Calculated properties

formula; space group; system; theory; remark; result
(001) WAg surface; Cmme, No. 67; slab thickness = 9.3 Å; HSEsol; -; N(E) within ~0.2 eV of EF 0.470 states/eV per atom
Nb4Ru; P-1, No. 2; neutral vacant niobium site (next to 12 Nb and 2 Ru), 35-atom supercell, Ru-rich conditions; DFT (PBEsol); -; energy of formation 3.2 eV
AgCu2AuSn2; Cmcm; (010) surface, 6.3 Å film; DFT (PBEsol); -; N(E) within ~0.2 eV of EF 0.297 states/eV per atom
(101) Co4Cu surface; I4/m, No. 87; slab thickness = 8.9 Å; r²SCAN+rVV10; doubtful: it includes the strain energy of another functional's geometry; surface energy σ 2.9 J m-2
(110) Mg5ZnO6 surface; P-4m2, No. 115; slab thickness = 7.9 Å; DFT (PBEsol); -; E_vac − E_CBM 3.1 eV
Ag2ZnSiTe4; I-4, No. 82; -; hybrid DFT (HSE06); -; "theoretical widest DOS gap near the Fermi level EF 1.615 eV; theoretical HOMO-LUMO energy gap ΔEHL 1.615 eV"
Au3CuIn; -; (100) film, thickness ≈ 8 Å, indices referred to the ordered cell, Ga substituted for the outermost In; DFT (PBEsol); -; work function φ 4.8 eV
TiS; P63/mmc; (11-20) surface, 4.8 Å film; AM05; -; theoretical bandgap 0.0 eV
(001) FePt2 surface; I4/mmm, No. 139; slab thickness = 17.0 Å; hybrid DFT (HSE06); -; theoretical bandgap 0.0 eV
Au6AgIn3; P21/m; (001) surface, 10.1 Å film; DFT (r2SCAN); -; "⟨dNN⟩ 2.815 Å; distance between the top and bottom atomic planes of the slab 8.667 Å; min. internuclear distance 2.757 Å"
beta-niobium subcarbide; P-31m, No. 162; -; HISS; -; N(E) within ~0.4 eV of EF 0.314 states/eV per atom
Ti2Ni; Fd-3m, No. 227; silver atom occupying a titanium lattice site (6-fold site), 1 of 16 replaced; DFT (r2SCAN); -; substitution energy E_sub 1.3 eV
Cs3Rb2AuSb2; R-3m, No. 166; -; hybrid DFT (HSE06); -; "Hill-averaged shear modulus GH 6.63 GPa; VRH-averaged elastic modulus E 17.27 GPa; stiffness matrix element C11 27.01 GPa; stiffness matrix element C12 11.01 GPa; stiffness matrix element C13 4.49 GPa; stiffness matrix element C33 36.69 GPa"
SrZn2GeSi; I4mm, No. 107; -; DFT (PBEsol); -; N(E) within ~0.2 eV of EF 0.208 states/eV per atom
ZrTiNbN3; C2/c, No. 15; neutral zirconium on the niobium site, 36 atoms per supercell, pure elements as reference; DFT (PBEsol); -; energy of formation -1.3 eV
laitakarite (Bi4Se3); R-3m, No. 166; beryllium atom occupying a bismuth lattice site (3-fold site), 1 of 16 replaced; r²SCAN+D3(BJ); doubtful: the moment doesn't fit the electron count, so bands are partly filled on this k-mesh; "net spin magnetization integrated over the cell 0.556 μB; max. atomic spin moment ms 0.046 μB"
hafnium germanate (HfGeO4); C2/c, No. 15; tantalum atom occupying a hafnium lattice site, 1 of 4 replaced; DFT (r2SCAN); -; "unit-cell edge length a 6.856 Å; unit cell dimension b 10.39 Å; c-axis length 4.849 Å; average distance from the impurity site to the 8 nearest atoms 2.167 Å; relative variation of the volume per atom -0.607 %"
RuAg6Pd2; Immm, No. 71; -; SevenNet-l3i5 (machine-learned potential); -; atomic volume 17 Å³/atom
Y2CS; P63/mmc; (11-20) surface, 5.5 Å film; r²SCAN+rVV10; doubtful: it includes the strain energy of another functional's geometry; surface energy σ 1.9 J m-2
MgY2Ni9; R3m, No. 160; -; DFT (r2SCAN); -; "stiffness matrix element C13 90.46 GPa; stiffness matrix element C33 258.4 GPa; stiffness matrix element C44 63.27 GPa; max. atomic spin moment ms 0.412 μB; Voigt-Reuss-Hill Poisson ratio ν_VRH 0.306; longitudinal wave speed cL in a polycrystal 5.600 km s⁻¹"
ordered In0.5Ga0.5As0.5Sb0.5; P1, No. 1; neutral arsenic on the gallium site (next to 3 As and 1 Sb), 32 atoms per supercell, pure elements as reference; GAM; doubtful: it includes the strain energy of another functional's geometry; energy of formation 1.6 eV
ordered Sr0.5Ca0.5Pb2SnTe4; I4/mmm, No. 139; -; hybrid DFT (HSE06); -; "mass per unit volume 6.720 g/cc; ⟨dNN⟩ 3.210 Å; unit-cell edge length a 6.487 Å; c-axis length 26.01 Å; average distance from Sr to its 6 nearest neighbors 3.284 Å; average distance from Ca to its 6 nearest neighbors 3.241 Å"
VMo4Si3; -; (101) film, thickness ≈ 11 Å, indices referred to the ordered cell, W substituted for the outermost Mo; DFT (PBEsol); -; N(E) within ~0.2 eV of EF 0.840 states/eV per atom
Ta2NbP3; -; (10-10) film, thickness ≈ 10 Å, indexed as {11-20} in the underlying hexagonal cell, Ti substituted for the outermost Ta; DFT (PBEsol); -; work function φ 4.0 eV
ordered K0.5Rb0.5CdF3; Fm-3m, No. 225; -; AM05; -; maximum zone-centre vibrational frequency of the computational cell 477.2 1/cm
CsNa2TaS4; I-42m; -; PET-MAD-S 1.6+D3(BJ) (machine-learned potential); -; "Hill-averaged shear modulus GH 9.73 GPa; VRH-averaged elastic modulus E 25.88 GPa; stiffness matrix element C11 47.32 GPa; stiffness matrix element C12 21.84 GPa; stiffness matrix element C13 15.05 GPa; stiffness matrix element C33 34.18 GPa"
ordered TiPtGe0.6Si0.4; Cm, No. 8; lead atom occupying a silicon lattice site (site 2 of 2), 1 of 6 replaced; DFT (PBEsol); -; "theoretical widest DOS gap near the Fermi level EF 0.884 eV; theoretical HOMO-LUMO energy gap ΔEHL 0.884 eV"
lithium sulphide (Li2S); P6_3/mmc, No. 194; (11-20) surface, slab thickness = 5.8 Å; HSE06@PBE; -; theoretical Eg (direct) 3.948 eV
(001) Ti5O2 surface; C2/c, No. 15; slab thickness = 8.0 Å; DFT (PBEsol); -; surface energy σ 2.3 J m-2
TiMoS4; Cm, No. 8; sheet, 1 ML; DFT-LDA; doubtful: it includes the strain energy of another functional's geometry; formation energy per atom -1.2 eV atom⁻¹
Ba6SrCa5Mg4; C2/m; -; vdW-DF-cx; doubtful: it includes the strain energy of another functional's geometry; Ba3Sr3Mg2–Ba3Ca3Mg2 mixing energy (Immm endmembers as reference) -0.642 meV atom⁻¹
KIBr; C2/m; -; DFT (PBEsol); -; "maximum zone-centre vibrational frequency of the computational cell 184.6 1/cm; KBr2–KI2 mixing energy (C2/m endmembers as reference) -39.49 meV atom⁻¹"